Calculated properties

HSE06 predicts that InGa2Al2P3Sb2 (space group Cm) has a calculated density of 4.375 g/cm³, a mean nearest-neighbour distance of 2.449 Å, a lattice constant a of 21.51 Å, a cell length b of 4.095 Å, a unit-cell edge length c of 5.761 Å and a β angle of the conventional unit cell of 105.3 °.
PBEsol predicts that Ba2Mg3CdGe4 (space group C222, No. 21) has a calculated density of 5.165 g/cm³, a mean nearest-neighbour distance of 2.839 Å, a lattice constant a of 6.514 Å, a cell length b of 11.36 Å, a unit-cell edge length c of 6.523 Å and an average distance between Mg and its 4 nearest neighbours of 2.764 Å.
r2SCAN predicts that B5N2P2As (space group R3m) has a calculated density of 3.723 g/cm³, a mean nearest-neighbour distance of 1.752 Å, a lattice constant a of 3.032 Å, a unit-cell edge length c of 36.80 Å and an avg. 1NN shell distance (B site) of 1.846 Å.
r2SCAN predicts that Ba2GeO4 (space group Ama2) has a calculated density of 5.435 g/cm³, a lattice constant a of 8.203 Å, a cell length b of 10.07 Å and a unit-cell edge length c of 6.085 Å. Experiment gives Ba2GeO4 (orthorhombic, Pnma) a density of 5.71 g/cm³.